DFT results

Calculations on orthorhombic Mg$_2$ZrIn$_5$ (C222) with PBEsol (remark: doubtful: the cell and its end members may not have kept one structure) yield a formation energy referenced to the I4/mmm phases of MgZr$_3$ and MgIn$_3$ of -76.10 meV atom⁻¹.